Computed values

r2SCAN+rVV10 run on tetragonal Al2BiP in No. 122 finished: formation enthalpy = -0.30 eV/atom
DFT-r2SCAN run on rhombohedral K3AgHf3S8 in No. 166 finished: formation enthalpy = -1.55 eV/atom
DFT-r2SCAN run on Mg5ScS6 in C2/m finished: formation enthalpy = -1.67 eV/atom
DFT-r2SCAN run on La2Au7Zn12 in P-3 finished: formation enthalpy = -0.39 eV/atom
DFT-r2SCAN run on tetragonal AgCuAsS4 in No. 82 finished: formation enthalpy = -0.11 eV/atom
r2SCAN+rVV10 run on monoclinic Co2Nb4MoSe12 in No. 12 finished: formation enthalpy = -0.74 eV/atom
DFT-r2SCAN run on hexagonal CaRh3Ga2 in No. 191 finished: formation enthalpy = -0.70 eV/atom
DFT-r2SCAN run on tetragonal ordered Ta0.8Nb0.2Ru in No. 123 finished: formation enthalpy = -0.35 eV/atom
DFT-r2SCAN run on tetragonal Ni4Pt5 in No. 139 finished: formation enthalpy = -0.08 eV/atom
DFT-r2SCAN run on Sc4RuAl in F-43m finished: formation enthalpy = -0.41 eV/atom
DFT-r2SCAN run on Sc2MgTiO in P4/mmm finished: formation enthalpy = -1.22 eV/atom
r2SCAN+rVV10 run on CsNaAl2Br8 in R-3 finished: formation enthalpy = -1.56 eV/atom
r2SCAN+rVV10 run on monoclinic NiH6I2 in No. 12 finished: formation enthalpy = -0.02 eV/atom
DFT-r2SCAN run on orthorhombic Ba2Ag4In5 in No. 69 finished: formation enthalpy = -0.32 eV/atom
DFT-r2SCAN run on Li3Mg2BrO6 in C2/m finished: formation enthalpy = -1.69 eV/atom
DFT-r2SCAN run on tetragonal Cr2CoIr in No. 139 finished: formation enthalpy = -0.02 eV/atom